DFT results

Formula, Case, Theory, Remark, Transition-state energy (relative to the free gas and the empty glass) [eV]
ordinary-density a-SiO2 constructed with a bond-switching algorithm, "reaction Si-O + HF → Si-F + H-O of one molecule with one Si-O bond, min. found across such bonds", rev-vdW-DF2 on r2SCAN+rVV10 geometries, "barely checked against measurements; the glass is a bond-switching model; probably about 0.2 eV too low, to judge by coupled cluster on molecules; the attacked bond doesn't fully break", 0.19